Computed values

Q: What does HSE06 on r2SCAN geometries give for an O atom (bonded to 2 In and 1 Ga; 2.87 Å from the defect) at an O vacancy holding two H (charge +2; as one H on metal and a hydroxyl; the missing O was bonded to 3 In and 1 Ga; nearest metals Ga at 2.0 Å, In at 2.1 Å, In at 2.2 Å, In at 2.4 Å and In at 3.6 Å) in amorphous In-Ga-O with In:Ga = 3:1 (remark: such values missed their lab check; a learned potential made the glass)?
A: The ¹⁷O quadrupolar coupling constant C_Q is 6.59 MHz.

Q: What does r2SCAN on HSE06 geometries give for the (As(Si)–Ga(Si)) defect complex in quartz (SiO2) (space group P3221) (charge -1, spin 1/2, about C1 symmetry, nucleus: O with 1 Si at 1.62 Å and 1 As at 1.84 Å, 1.84 Å from the atom with the most spin) (remark: this charge is never the stable one; in a test radical the isotropic part was over 25% off the all-electron value)?
A: The isotropic ¹⁷O hyperfine constant A_iso is -131 MHz and the anisotropic part b of the ¹⁷O hyperfine interaction (A∥ = a_iso + 2b) is -40.9 MHz.

Task: estimate the DD-PBE0 on HSE06 geometries result for the (La(Hf)–Zr(Hf)) defect complex in ferroelectric orthorhombic HfO2 (charge 0, spin 1/2, about C1 symmetry, nucleus: Zr with 7 O at 1.98 to 2.31 Å, part of the defect, 3.69 Å from the atom with the most spin) (remark: a lower, rearranged state exists; the isotropic part is numerically unsure by about 3 MHz; the electron may be partly the host's own; the isotropic part lacks core polarization).
Answer: isotropic ⁹¹Zr HFCC 0.10 MHz

Q: What does PBEsol on HSE06 geometries give for interstitial O (charge -2; 1.6 Å into the amorphous SiO2 from the interface; nearest its centre are O at 0.0 Å, Si at 1.6 Å and Si at 1.7 Å) in a stack of amorphous SiO2 on amorphous InGaZnO4 (remark: atoms' shifts narrowly missed their lab check; one small model of the interface; includes a wider rearrangement of the stack; atoms move off their sites)?
A: The defect-induced O 1s XPS binding energy shift in the initial-state approximation for an atom located 2.7 Å from the center of the defect, ranked 2nd of the 3 types there in descending order of value is -0.78 eV, the defect-induced O 1s BE shift without final-state effects (one atom 2.7 Å from the defect center, maximum signed value of the 3 site types there) is -0.38 eV, the initial-state shift in the 1s binding energy of one oxygen atom caused by the defect centered 2.8 Å away is -0.75 eV, the initial-state shift in the 1s binding energy of one oxygen atom caused by the defect centered 2.9 Å away is -0.57 eV, the initial-state shift in the 2p binding energy of one silicon atom caused by the defect centered 3.3 Å away is -0.54 eV and the defect-induced initial-state O 1s binding-energy shift for one atom 3.4 Å from the defect center (3rd highest value among 3 site types at that distance) is -2.29 eV.

Q: What does PBEsol ΔSCF on r2SCAN geometries give for a Ti atom (bonded to 1 C at 2.15 Å, 2 O at 2.22 to 2.28 Å and 2 Al at 2.93 to 3.14 Å; bonded to the added O; in the electrode's outer plane) at interstitial O (1.2 Å outside the electrode's outer plane) in a stack of Ti3AlC(001)/amorphous HfO2/Ti3AlC(001) (remark: atoms' shifts narrowly missed their lab check; one small model of the interface; includes a wider rearrangement of the stack; the stack's own moments are left out)?
A: The E_B(Ti 2p, with defect) − E_B(Ti 2p, same atom without defect) is 0.31 eV, the initial-state part of the defect-induced Ti 2p BE shift (same atom, with vs. without the defect) is 0.35 eV and the final-state contribution to the Ti 2p core-level shift relative to the same atom without the defect is -0.04 eV.

Q: What does r2SCAN give for an ordered alloy with Te on 1 of 16 Ru sites in Ru (space group P63/mmc) (P-6m2 Ru15Te cell, zero net charge, [0001] tensile loading, transverse and shear stresses relaxed) (remark: run without spin, though a magnetic state lies lower at the highest stress)?
A: The ε_trans along [2-1-10] at ε_axial = +1% is -0.2 %, the ε_trans along [2-1-10] at ε_axial = +2.5% is -0.6 %, the ε_trans along [2-1-10] at ε_axial = +5% is -1.0 %, the ε_trans along [2-1-10] at ε_axial = +7.5% is -1.5 %, the ε_trans along [2-1-10] at ε_axial = +8.8% is -1.6 % and the ε_trans along [2-1-10] at ε_axial = +10% is -1.8 %.

Q: What does PBEsol on HSE06 geometries give for the (Au(Si)–In(Si)) defect complex in Si (charge 0, spin 1, about C3v symmetry, nucleus: Au with 3 Si at 2.40 to 2.41 Å and 1 In at 2.75 Å, part of the defect and with the most spin) (remark: transition-metal guests' couplings missed their lab check; the ground state is unsure; the orbital term is left out, and may be large)?
A: The ¹⁹⁷Au isotropic hyperfine coupling constant is -15.5 MHz and the ¹⁹⁷Au hyperfine anisotropy parameter (A_∥ − a_iso)/2 is -7.95 MHz.

Task: estimate the HSE06 result for the (Mn(Ga)–V(N)) defect complex in GaN (charge +1, spin 2, about Cs symmetry, nucleus: Ga with 4 N at 1.93 to 1.98 Å, 3.12 Å from the atom with the most spin, mean of 2 alike).
Answer: ⁶⁹Ga quadrupole coupling constant 12.3 MHz, nuclear quadrupole coupling asymmetry η 0.43, spin-up minus spin-down electron count in the atom's Voronoi cell 0.002 electrons and N_s↑ − N_s↓ in the atom's PAW sphere 0.002 electrons

Q: What does DD-PBE0 on HSE06 geometries give for a Cu(Y) center in bixbyite Y2O3 (charge +2, spin 1, on the Y site with 6 O at a mean 2.28 Å, about C1 symmetry, nucleus: O with 4 Y at 2.18 to 2.39 Å, 2.76 Å from the atom with the most spin) (remark: a lower, rearranged state exists)?
A: The isotropic ¹⁷O hyperfine constant A_iso is -8.45 MHz, the anisotropic part b of the ¹⁷O hyperfine interaction (A∥ = a_iso + 2b) is -6.79 MHz, the nuclear quadrupole coupling constant of ¹⁷O is -1.22 MHz and the spin-up minus spin-down electron count in the atom's Voronoi cell is 0.087 electrons.

Task: estimate the r2SCAN result for an O atom (neighbours Ga at 1.81 Å (which has 5 O), Ga at 1.84 Å (4 O), Zn at 2.06 Å (4 O)) in amorphous Ga-Zn-O with Ga:Zn = 1:1 (no defects, quench #3) (remark: not checked against measurements; a learned potential made the glass).
Answer: O 1s BE shift (initial state only) vs. mean O BE of the defect-free film -0.57 eV

Task: estimate the LDA on r2SCAN+rVV10 geometries result for a free-standing (111) film of 5 cation layers cut from polar orthorhombic (Pca21) ZrO2 (polar axis c, with 1 × (O added as a peroxide) on each face per 46 Å² cell) (remark: not checked against measurements; includes the effect of the field from its faces' net charge; it may have no barrier to the lower form; only metastable).
Answer: peroxide formation energy per added O, referenced to the clean slab and O2 (negative = exothermic) -0.212 eV

Task: estimate the r2SCAN with semicore states result for an O atom (bonded to 3 In and 1 Zn at 2.06 to 2.22 Å) in amorphous In-Zn oxide (In:Zn = 1:1) (defect-free, quenched sample 6) (remark: such values missed their lab check; a learned potential made the glass).
Answer: ¹⁷O quadrupolar coupling constant C_Q -1.57 MHz

Q: What does HSE06 ΔSCF on r2SCAN+rVV10 geometries give for a Si atom (bonded to 3 H and N) of intact adsorbed SiH3(NiPr2) on clean (10-10)-oriented AlN surface (θ = 1.08 nm⁻²) (remark: not checked against measurements; at best metastable, as a reacted form is lower)?
A: The Si 2p3/2 CLS (reference: Si bonded to 3 H and N in SiH3(NiPr2) gas) is 0.52 eV.

Q: What does HSE06 give for the (Al(Zr)–F(O)) defect complex in ZrHfO4 (space group Pc) (polar orthorhombic phase, Hf and Zr in alternate (001) planes, charge -1, spin 1/2, on the O site with 1 Hf and 2 Zr at a mean 2.11 Å, about C1 symmetry, nucleus: Hf with 7 O at 2.06 to 2.28 Å, 3.57 Å from the atom with the most spin)?
A: The spin-up minus spin-down electron count in the atom's Voronoi cell is 0.004 electrons and the d-orbital spin population in the atom's PAW sphere is 0.003 electrons.

Q: What does RPBE//rev-vdW-DF2 give for SiH2I2 on Ru/Si-terminated RuSi(110) (CsCl type) with 7.2 Cl/nm² precoverage (0.97 nm² of surface per periodic cell) (remark: the same calculation in rev-vdW-DF2 missed its lab check on clean surfaces; the layer rearranges into a higher form than its reference, and a lower one may exist; an adsorbed state may be short-lived)?
A: The ΔE_ads (negative for stable adsorption) is 0.66 eV.

Task: estimate the r2SCAN+rVV10 result for the etch step *OH + *OH → *O + H2O(g) (H2O forming from OH and a neighbouring OH; once the site has reacted with 2 HBr) on bare wurtzite ZnO(10-10) (1.34 nm² cell).
Answer: O-H distance at the transition state (a bond that the reaction forms) 1.15 Å, oxygen–hydrogen separation in the transition state for the bond that breaks 1.35 Å, O-Zn distance at the transition state (a bond that the reaction breaks, shortest of 3) 2.18 Å, O-Zn distance at the transition state (a bond that the reaction breaks, longest of 3) 2.96 Å and transition-state imaginary frequency ν‡ (lower limit) 700 cm^-1

Q: What does HSE06 on r2SCAN geometries give for an O atom (bonded to 2 In and 1 Ga; 3.96 Å from the defect) at two interstitial H from a split H2 (charge 0; as one H on metal and a hydroxyl; the metals nearest to either H are In at 1.8 Å, Ga at 2.6 Å, In at 2.7 Å, In at 2.7 Å and In at 2.8 Å) in amorphous In-Ga-O with In:Ga = 2:1 (remark: such values missed their lab check; a learned potential made the glass)?
A: The ¹⁷O quadrupolar coupling constant C_Q is 6.35 MHz.

Q: What does r2SCAN on HSE06 geometries give for the (Mg(Si)–N(C)) defect complex in 4H-SiC (4H polytype, charge 0, spin 1/2, on the hexagonal site of C and the quasi-cubic site of Si, about C1 symmetry, nucleus: Mg with 3 C at 2.06 to 2.18 Å and 1 N at 2.07 Å, part of the defect, 2.18 Å from the atom with the most spin)?
A: The ²⁵Mg nuclear quadrupole coupling constant is 12.0 MHz and the spin-up minus spin-down electron count in the atom's Voronoi cell is 0.050 electrons.

Task: estimate the r2SCAN+rVV10 result for the reaction Ge-S + H2 → Ge-H + H-S of one molecule with one Ge-S bond in GeS2 in non-crystalline form (for one 2.14 Å Ge–S bond selected for low product energy, attacked Ge coordinated by 3 S, leaving S by 2 Ge, Ge–S–Ge angle 104°) (remark: a learned potential made the glass; the attacked bond doesn't fully break).
Answer: zero-point energy correction to the transition-state energy relative to the free gas and the empty glass 0.05 eV and ΔE_ZPE for the reaction (starting from the free gas and the empty glass) 0.16 eV

Task: estimate the BEEF-vdW on rev-vdW-DF2 geometries result for an ordered monolayer of the aminosilane C10H12F5NSi (O-H* + R-SiMe2(NMe2) → O-SiMe2R* + HNMe2, R = pentafluorophenyl) on β-Si3N4(0001) surface bearing 6.0 OH and 6.0 NH per square nanometer (2 molecules/nm², 1 per cell) (remark: not checked against measurements; the uncoated surface has a lower, rebuilt form).
Answer: grafting energy per molecule from the vapour onto the ungrafted surface (favourable when negative) -1.13 eV

Task: estimate the HSE06 result for a Si dangling bond (backed by two Si and one Ge, a model of the Pb1 centre) near the interface of SiO2 on fully strained Si0.5Ge0.5(001) (a_∥ = a_Si) (1.0 Å into the Si0.5Ge0.5 from interface 1, total charge 0, reaction: Si• + H2O → Si-OH + H) (remark: one path at one site in one model; the bonds that change differ from those named; the released atom ends up bonded, not free; an end point may not be fully relaxed; not checked against measurements).
Answer: energy of the initial state with respect to the neutral dangling bond plus free H2O -0.12 eV and energy at the top of the minimum-energy path relative to the unreacted neutral dangling bond and isolated H2O 1.68 eV

Q: What does r2SCAN ΔSCF on r2SCAN+rVV10 geometries give for a surface Zn atom (bonded to 3 S, and to O of the adsorbate; 2.0 Å below the adsorbate-free surface's top heavy atom) beside reacted O3 (split into 3 × O (on S and Zn)) on bare zinc-blende ZnS(110) (θ = 0.82 nm⁻²) (remark: its lab check passed, but had no case like this; its calibration, in a metal, may not carry over; other products may be lower)?
A: The Zn 2p3/2 binding energy (referenced to the vacuum level of the adsorbate-free surface, calibrated to one measured line) is 1027.41 eV.

Task: estimate the r2SCAN+rVV10 result for ZrCl4 adsorbed on GaAs(100)-(2×2), ending in As-S pairs (coverage 0.78 per nm², intact).
Answer: shortest Zr(adsorbate)-S(surface) bond length 2.95 Å and largest change in zirconium-chlorine bond length on adsorption 0.052 Å

Q: What does RPBE give for zinc cluster (n = 5) on a bare theta-phase TaN(0001) substrate with an tantalum-terminated surface (most stable configuration found, no reaction with the surface) (remark: the same calculation in r2SCAN+rVV10 missed its lab check; a larger cell may hold a lower, longer shape)?
A: The binding energy per atom relative to isolated adatoms (positive = bound) is -0.05 eV, the dissociation energy for loss of one atom as an isolated adatom is -0.06 eV, the energy per metal atom referenced to the bulk phase of the metal is -0.61 eV, the per-atom atomisation energy of the adsorbed cluster into gas-phase atoms, leaving the clean slab is 1.35 eV and the ΔE of fission into supported clusters of size 3 and 2 is -0.03 eV.

Task: estimate the r2SCAN-D4/SMD//B3LYP-D4 result for the aqueous cleavage of the Si-N bond of Si(NH2)F2-N(SiH3)2 (a cluster model of silicon nitride) by HO2⁻ (keeping its O-O bond) (3 further explicit waters, etchant at 1 mol/L, associative path) (remark: this method missed its lab check).
Answer: Gibbs energy change from the isolated reactants to the fifth transition state (H transfer) at 25 °C -28.2 kJ/mol, Gibbs free energy of the fifth intermediate (adduct) relative to the separated reactants at 25 °C -26.5 kJ/mol, free-energy change at 25 °C on going from the separated reactants to the sixth transition state (cleavage of the Si-N bond) -15.0 kJ/mol and relative free energy of the product complex (PC) at 25 °C, with the sum of the isolated reactants set to zero -78.9 kJ/mol

Q: What does HSE06 give for the (In(Sn)–H(i)) defect complex in cassiterite (SnO2) (charge +1, spin 1/2, about C1 symmetry, nucleus: Sn with 6 O at 2.04 to 2.09 Å, 4.91 Å from the atom with the most spin) (remark: the isotropic part lacks core polarization)?
A: The isotropic ¹¹⁹Sn hyperfine coupling constant A_iso is 13.5 MHz and the axial component b of the tin-119 hyperfine tensor (A∥ = A_iso + 2b) is -0.68 MHz.

Q: What does PBEsol on HSE06 geometries give for the (Ca(Al)–Zr(Al)) defect complex in alpha-Al2O3 (charge +2, spin 1, about C1 symmetry, nucleus: Ca with 6 O at 2.06 to 2.37 Å, part of the defect, 4.08 Å from the atom with the most spin) (remark: the isotropic part lacks core polarization)?
A: The isotropic ⁴³Ca hyperfine coupling a is -8.07 MHz and the anisotropic ⁴³Ca hyperfine constant b (A∥ = a + 2b) is -1.72 MHz.

Task: estimate the r2SCAN result for Ir at the coincidence interface of Mo(001) with TiN(001) (substituting on the most compressed Mo site, one solute atom per 0.79 nm², matched at 8:9 surface cells, rotated by 45°, TiN strained by -0.7% and -0.7%) (remark: not checked against measurements; an idealized interface, with no sites tried inside the TiN).
Answer: energy of the segregated solute minus that of the solute on a substitutional site in bulk Mo -0.80 eV

Task: estimate the ωB97M-V/SMD//B3LYP-D4 result for the attack of HF in water that breaks the Si-Si bond of SiF3-Si(SiH3)(GeH3)2 (a model cluster for SiGe) (microsolvated by 3 extra waters, 1 mol/L etchant, associative route) (remark: this method missed its lab check; in ωB97M-V/SMD it lies below a neighboring minimum, so is no barrier from that side).
Answer: Gibbs energy of activation for TS1 measured from the separated reactants (Si-F formation and H transfer, 25 °C) 27.4 kJ/mol

Task: estimate the r2SCAN+rVV10 result for antipolar orthorhombic (Pbca) HfO2 with Sn on 6.25% of the cation sites (clamped to the polar phase's (001) plane at -2% biaxial strain, in its own lowest orientation, one quasi-random Hf30Sn2O64 cell).
Answer: Q_Bader(Sn), mean 2.60 e, Q_Bader(Hf), mean 2.73 e and Q_Bader(O), mean -1.36 e

Q: What does PBEsol give for H_i at the t-MoSi2(110)/Ti(0001) commensurate interface (solute coverage 1 atom per 0.71 nm², 4:9 coincidence cell, 0.1° rotation, Ti strained 2.8% and 2.5%) (remark: the same calculation in r2SCAN missed its lab check; an idealized interface, with no sites tried inside the Ti; the conductor would break within itself first)?
A: The change in ideal work of separation per segregant atom, Rice-Wang thermodynamic model, segregant on the MoSi2 fracture surface (negative if embrittling) is 0.47 eV.

Task: estimate the HSE06 on r2SCAN geometries result for an O atom (bonded to 1 In, 1 Ga and 1 Zn; 3.39 Å from the defect) at an O vacancy holding one H (charge +1; as H on metal; the missing O was bonded to 4 In; nearest metals In at 2.1 Å, In at 2.3 Å, In at 2.3 Å, In at 2.5 Å and In at 3.1 Å) in amorphous In-Ga-Zn-O (In:Ga:Zn = 3:1:1) (remark: such values missed their lab check; a learned potential made the glass).
Answer: ¹⁷O quadrupolar coupling constant C_Q 4.46 MHz